First-principles data

hybrid DFT (HSE06) predicts that diffusion of interstitial Ta in Si (net charge 0, unpaired electrons: 1) (remark: If the spin changes on the way, to 3 unpaired electrons, the barrier in r2SCAN could be as low as 2.43 eV; If the spin changes on the way, to 3 unpaired electrons, the barrier in HSE06 could be as low as 2.36 eV) has a migration energy barrier for 3D percolation of 2.58 eV.

DFT (r2SCAN) gives a self-trapped hole in TaRuSb (F-43m) (remark: no self-trapped carrier was found) an E_ST of 0.00 eV.